formula & case & theory & remark & net s spin on the atom (in its PAW sphere) [electrons] & net p spin on the atom (in its PAW sphere) [electrons] & net d spin on the atom (in its PAW sphere) [electrons] \\
\hline
underdense amorphous InGaZnO4 of density 5.24 g/cm³ & Zn atom (neighbours O at 1.98, 1.98, 2.01 and 2.09 Å; nearest metal Zn at 2.80 Å; 4.44 Å from the defect) at interstitial H (charge 0; as H on metal; nearest metals Zn at 1.7 Å, In at 2.2 Å, Zn at 2.5 Å, Ga at 2.8 Å and In at 3.1 Å) & r2SCAN & a learned potential made the glass; the structure isn't a minimum in HSE06; this form is never the stable one in HSE06 & -0.001 & 0.003 & 0.008 \\